We ran r²SCAN+rVV10 on a bilayer of ZrSSe (Se-Zr-S from the bottom) on GaSe sliding from AbbA BcA to AbbA CaB stacking (sites lettered from the bottom, anions in capitals, strained to a common lattice) (remark: not checked against measurements; the shear stress is rough) and found that its peak interlayer shear stress (out of AbbA BcA stacking) is 346 MPa.